DFT results

1. isolated slab with 4 metal-atom layers built from bulk ferroelectric Pca21 HfO2 in the (001) orientation, polarization along c, 1 OH⁻ adsorbed on the positive surface and 1 H⁺ on the negative surface per 26 Å² cell: LDA on r²SCAN+rVV10 geometries (remark: not checked against measurements; rough, as the bare film leaves this phase) energy change from the bare film (per pair of charges put on the faces, taking up H2O, negative if favorable) -2.165 eV
2. isolated slab with 12 metal-atom layers built from bulk ferroelectric Pca21 ZrO2 in the (001) orientation, 2 adsorbed H2O per face in a 27 Å² cell, negative face given 1 H⁺ taken from the positive face, polar direction c: r²SCAN+rVV10 (remark: not checked against measurements; rough, as the bare film leaves this phase) energy change from the bare film (per cell, taking up H2O, negative if favorable) -7.431 eV
3. a free-standing (001) film of 6 cation layers cut from polar orthorhombic (Pca21) Hf0.5Zr0.5O2, polar axis c, Hf and Zr in alternate planes, with 1 × (3 O replaced by 2 N) on each face per 26 Å² cell, faces named by its polarization as cut: PBEsol on r²SCAN+rVV10 geometries (remark: not checked against measurements; the film left that phase as it relaxed, and what it became depends on the search; rough, as the bare film leaves this phase) energy change from the bare film (per 3 O replaced by 2 N, taking up NH3 and giving off H2O, negative if favorable) 4.995 eV